With GGA-PBEsol, we obtain for orthorhombic TiTaO₄ (Cmmm) an average DOS within approximately ±0.2 eV of the Fermi level of 0.539 states/eV per atom, a spin polarisation in the vicinity of the Fermi level of 37.77 % and a largest local magnetic moment (spin contribution) of 0.350 μ_B.
Calculations on NbIn7 (Im-3m) with GGA-PBE yield an average DOS within approximately ±0.2 eV of the Fermi level of 0.858 states/eV per atom.